Compound, Symmetry, Theory, Total magnetic moment per atom [μB per atom]
Cu3Mn4VTe8, P-42m, r2SCAN+rVV10, 0.00
Ti2Fe2Co2SnGe, P-4m2, DFT-r2SCAN, 0.00
orthorhombic Ba2Fe2O5, No. 40, DFT-r2SCAN, 0.00
tetragonal KNa2VO4, No. 121, DFT-r2SCAN, 0.00